Simulation summary

HfO2: polar orthorhombic HfO2 with 1 N and 3 H added, and 1 O removed, in charge state −1, structure 04c389 by PBEsol -> energy from the start -0.34 eV
Si: silicon with 1 C, 1 F and 1 H added, and 3 Si removed, in charge state −1, structure 3a7f00 by PBEsol -> energy from the start -2.67 eV
GaN: GaN with 1 C, 1 Si and 2 H added, and 1 Ga removed, in charge state +2, structure 075f81 by PBEsol -> energy from the start -4.31 eV
C: diamond with 3 C removed, in charge state −1, structure 9f344e by PBEsol -> energy from the start 1.76 eV
SiO2: α-quartz with 1 N added and 2 O removed, in charge state +1, structure f463ed by DFT-r2SCAN -> energy from the start -1.70 eV
TiN: the TiN(001) surface with 1 N, 1 O and 2 H added, structure fd4a4c by DFT-r2SCAN -> energy from the start -0.34 eV
Al2O3: α-Al2O3 with 1 Hf, 2 O and 1 H added, and 1 Al removed, in charge state +2, structure e2da2d by PBEsol -> energy from the start -1.22 eV
SiC: 4H-SiC with 3 C added and 1 Si removed, structure 4fe30d by PBEsol -> energy from the start -2.61 eV